Simulation summary

According to r2SCAN+rVV10, ScLaC2 (space group P21/c) has a formation energy of -0.4 eV/atom.

According to r2SCAN+rVV10, AlGaNiS4 (space group Imma) has a formation energy of -0.9 eV/atom.

At the r2SCAN+U+rVV10 level, CoSbO3 (space group Pbcm) shows a density of 6.31 g/cm³ and an energy above competing phases of 28 meV/atom.

At the r2SCAN+U+rVV10 level, MnWO4(SeO3) (space group R-3m) shows a magnetic moment of 0.0 μB/atom.

At the r2SCAN+rVV10 level, TaCN3 (space group Pnma) shows a magnetic moment of 0.0 μB/atom.

At the r2SCAN+rVV10 level, TaScO3S (space group C2/m) shows a formation energy of -2.9 eV/atom.

At the HSE06 hybrid DFT level, MoNaO2 (space group C2/m) shows a formation energy of -1.7 eV/atom.

According to PBEsol+DMFT at 600 K with a fixed double counting, MnO3 (space group Pm-3m) (double counting: fixed, bands: pbesol, kelvin: 600) has a magnetic ions' share of the states at the poorer edge of the gap by DMFT, taken as 0 if there is no gap or a wide band sets it of 0.00 % and a mean lasting moment of the Mn atoms by DMFT of 0.38 μB.